DFT results

[r2SCAN+rVV10] HfS2/MoO3 van der Waals heterostructure (remark: unreliable, as it has next to no gap): interfacial distance = 2.866 Å
[r2SCAN+rVV10] Nb(110) bonded to LaScO3(010): film–substrate separation = 1.46 Å
[r2SCAN+rVV10] Ga(010) bonded to Mg-terminated KMgF3(001): film–substrate separation = 3.15 Å
[r2SCAN+rVV10] Au(001) bonded to BaO-terminated BaTiO3(001): film–substrate separation = 3.08 Å
[r2SCAN+rVV10] Ca(111) bonded to quartz-structured SiO2(0001): film–substrate separation = 3.87 Å
[r2SCAN+rVV10] Sn(100) on KBr(110) (rock salt structure): film–substrate separation = 3.34 Å
[r2SCAN+rVV10] Rh(111) bonded to α-cristobalite-structured SiO2(111): film–substrate separation = 2.68 Å
[r2SCAN+rVV10] Bi(0001) bonded to PbO(001): film–substrate separation = 3.03 Å
[r2SCAN+rVV10] Bi(0001) bonded to SrO-terminated SrTiO3(001): film–substrate separation = 3.25 Å
[r2SCAN+rVV10] MoO3/WSi2N4 van der Waals heterostructure (remark: unreliable, as it has next to no gap): interfacial distance = 2.802 Å
[r2SCAN+rVV10] Re(0001) bonded to quartz-structured SiO2(0001): film–substrate separation = 3.32 Å
[r2SCAN+rVV10] Sb(0001) bonded to SnO(001): film–substrate separation = 2.93 Å
[r2SCAN+rVV10] WSSe monolayer (S side down) in contact with Sb(01-12): vertical separation d_z at the interface = 3.373 Å
[r2SCAN+rVV10] SnS monolayer in contact with Mo(110) (remark: the sheet didn't stay whole): vertical separation d_z at the interface = 1.816 Å
[r2SCAN+rVV10] MoS2 monolayer in contact with Bi(01-12): vertical separation d_z at the interface = 3.292 Å, vacuum level shift on adding the 2D layer = 0.444 eV
[r2SCAN+rVV10] GeSe monolayer in contact with Mo(100) (remark: the sheet didn't stay whole): vertical separation d_z at the interface = 1.485 Å
[r2SCAN+rVV10] Pb(111) bonded to Li2CO3(001): film–substrate separation = 3.12 Å
[r2SCAN+rVV10] MoO3/ZrSSe van der Waals heterostructure (remark: unreliable, as it has next to no gap): interfacial distance = 2.864 Å, interface dipole = 0.592 eV
[r2SCAN+rVV10] Al(001) bonded to KBr(001): film–substrate separation = 3.22 Å
[r2SCAN+rVV10] Bi(0001) bonded to LiCl(001): film–substrate separation = 3.34 Å
[r2SCAN+rVV10] Re(0001) bonded to LiAlO2(100): film–substrate separation = 2.09 Å
[r2SCAN+rVV10] Sb(0001) bonded to quartz-structured SiO2(0001): film–substrate separation = 3.38 Å
[r2SCAN+rVV10] Sb(0001) bonded to LiF(001): film–substrate separation = 3.29 Å
[r2SCAN+rVV10] Bi(0001) bonded to Mg-terminated KMgF3(001): film–substrate separation = 3.12 Å
[r2SCAN+rVV10] TiAl(101) bonded to quartz-structured SiO2(0001): film–substrate separation = 3.24 Å
[r2SCAN+rVV10] SnSe monolayer in contact with Hf(10-10) (remark: the sheet didn't stay whole): vertical separation d_z at the interface = 1.682 Å
[r2SCAN+rVV10] Pb(111) bonded to BaO(001): film–substrate separation = 3.17 Å
[r2SCAN+rVV10] Ag(111) bonded to BaO-terminated BaTiO3(001): film–substrate separation = 3.20 Å
[r2SCAN+rVV10] Zr(0001) bonded to NaCl(001): film–substrate separation = 3.07 Å
[r2SCAN+rVV10] Zn(0001) bonded to KCl(001): film–substrate separation = 3.17 Å
[r2SCAN+rVV10] GeSe monolayer in contact with W(111) (remark: the sheet didn't stay whole): vertical separation d_z at the interface = 1.116 Å, vacuum level shift on adding the 2D layer = 0.355 eV
[r2SCAN+rVV10] arsenene monolayer in contact with Sb(01-12): vertical separation d_z at the interface = 3.234 Å